First-principles data

Task: estimate the DFT-HSE06 result for HfCuLuS₄ in P4₁22.
Answer: calculated band-gap energy 1.09 eV

Task: estimate the DFT-r2SCAN result for B₄As₃P in Pmc2₁.
Answer: calculated band-gap energy 1.37 eV

Task: estimate the DFT-HSE06 result for GaInCaO₄ in P4₁22.
Answer: calculated band-gap energy 3.70 eV

Task: estimate the DFT-PBEsol result for BeNi₃Si₂ in P-3m1.
Answer: calculated band-gap energy 0.00 eV

Q: What does r2SCAN+U give for YNi2Ge2 in I4/mmm?
A: The calculated band-gap energy is 0.00 eV.

Task: estimate the r2SCAN+rVV10 result for Ga₅AgSe₈ in P1.
Answer: calculated band-gap energy 1.14 eV

Q: What does BEEF-vdW give for Mg₂₃Tb₆ in Fm-3m (remark: 4f levels left out)?
A: The calculated band-gap energy is 0.00 eV.

Q: What does DFT-r2SCAN give for GaAg₄Pt₄ in P-3m1?
A: The calculated band-gap energy is 0.00 eV.

Task: estimate the QSGW result for Sn₃PbO₈ in Cmmm.
Answer: calculated band-gap energy 3.58 eV

Task: estimate the DFT-HSE06 result for Ta₂Ti₂Pb₄O₁₃ in C222₁.
Answer: calculated band-gap energy 2.73 eV

Q: What does DFT-HSE06 give for CuAcTeSe in P2₁/c?
A: The calculated band-gap energy is 1.35 eV.

Q: What does DFT-HSE06 give for KTeO₃F in P2₁/c?
A: The calculated band-gap energy is 4.43 eV.

Task: estimate the DFT-HSE06 result for SnHPO₃ in P-3.
Answer: calculated band-gap energy 3.74 eV

Task: estimate the DFT-HSE06 result for Al₃BiTe₆ in P-31m.
Answer: calculated band-gap energy 1.39 eV

Q: What does DFT-HSE06 give for Ni₄CuCa₃Sr₃O₁₅ in P1?
A: The calculated band-gap energy is 2.04 eV.

Task: estimate the DFT-HSE06 result for Rb2Cr4O13 in P21/c.
Answer: calculated band-gap energy 3.29 eV